When a 2D slab of ordered Hf₀.₅Ti₀.₅Se₂ is calculated with AM05 (remark: doubtful), the work function is 5.23 eV.

When rock-salt HfC(001) [Fm3̄m] (9.3 Å thin film) is calculated with PBE, the work function is 3.93 eV. Measurements on HfC (Fm-3m) find a work function of 3.47 eV (298 K).

When the (100) surface of HfPtSi2 [Pmn21] (6.2 Å film) is calculated with PBE, the work function is 4.37 eV.

We ran PBEsol on tetragonal Ni₂BaAs₂(101) (7.7 Å thin film) and found that its work function is 4.05 eV.

When a film, in (110) orientation, of VIr (~8 Å thick) is calculated with PBEsol, the work function is 4.91 eV.

When GaTi₂(112̄0) [P6₃/mmc] (9.0 Å thin film) is calculated with PBE, the work function is 4.29 eV.

When a film, in (001) orientation, of Pd (~10 Å thick) is calculated with PBEsol, the work function is 5.19 eV.

When B1 HfN(001) (9.1 Å thin film) is calculated with PBEsol, the work function is 2.33 eV. Experiment gives HfN (Fm-3m) a work function of 3.7 eV.